First-principles data

r2SCAN+rVV10 predicts that EtCOOH adsorbed on bare RuO2(110) (0.85 intact molecules per nm²) (remark: the slab's magnetism is unchecked; the slab's magnetism is probably much exaggerated; at best metastable, as a reacted form is lower in r2SCAN+rVV10) has a shortest bond from adsorbate O to surface Ru of 2.07 Å, a shortest hydrogen bond (O-H···O, from the adsorbate's H to the acceptor) of 1.39 Å, a largest change in O-H bond length on adsorption of 0.096 Å and a largest change in C-O bond length on adsorption of -0.071 Å.

rev-vdW-DF2 gives the band of the O-H stretch of hydrogen-bonded OH bonded to Si (the higher in wavenumber of 2 such; 2 modes per cell) at the reacting site after the step O-H* + SiMe3Cl → O-SiMe3* + HCl on a-SiO₂ terminated by OH at an areal density of 4.1 nm⁻² (1.5 nm² surface cell) (remark: one small patch, and a learned potential made the glass; the product may have lower forms) a mean length of the stretching bonds of 0.985 Å.

scalar-relativistic MP2 predicts that the B–Cr pair (neutral atoms, isolated) (ΔE = E_pair − ΣE_atom, lowest electronic state identified) (remark: not checked against measurements) has an interaction energy (0.1 Å apart) of 8765.3 eV, an interaction energy (0.125 Å apart) of 6148.0 eV, an interaction energy (0.15 Å apart) of 4525.0 eV, an interaction energy (0.2 Å apart) of 2649.7 eV, an interaction energy (0.25 Å apart) of 1650.3 eV and an interaction energy (0.3 Å apart) of 1081.0 eV.

optB88-vdW//rev-vdW-DF2 gives the reaction SiOC(CH3)(CHC(CH3)(O))* → acac* + Si* on Ir(211) (acac: acetylacetonate) (remark: the same calculation in rev-vdW-DF2 missed its lab check; a much lower path may exist; an earlier saddle may be higher; no saddle, and the path may rise further) an energy of the proposed path's top above the adsorbed reactant of 1.32 eV.

r2SCAN ΔSCF predicts that a defect pair of interstitial H and a F-on-O substitution in β-gallium(III) oxide in C2/m, No. 12 (charge 0, on the O site with 3 Ga at 1.84 to 1.94 Å, atom: F with 3 Ga at 1.94 to 2.14 Å and 1 O at 2.51 Å, part of the defect) (remark: such values missed their lab check, which had only other elements) has a core-level F 1s binding-energy shift (relative to F on O's site at charge +1) of -0.84 eV, an initial-state part of the F 1s shift (relative to F on O's site at charge +1) of -0.80 eV and a final-state (screening) part of the F 1s shift (relative to F on O's site at charge +1) of -0.04 eV.

DFT-PBEsol gives carbon (C) in Fd3̄m, No. 227 (compressed along the [100] axis, cell otherwise free to relax) (remark: not checked against measurements) an ideal compressive strength (first peak of the true stress) of 208.3 GPa and an engineering compressive strain at the peak stress of 28 %.

DFT-r2SCAN gives Fe2P-type Pd₂Ge (r2SCAN-optimized geometry) a mean Fermi velocity of 8.36 ×10⁵ m/s.

r2SCAN-D4//ωB97X-D3(BJ) predicts that the gas-phase dissociative ionization e⁻ + AlF3(SMe2) → AlF3⁺ + Me2S + 2 e⁻ (remark: not checked against measurements) has a thermochemical threshold energy at 0 K of 15.12 eV.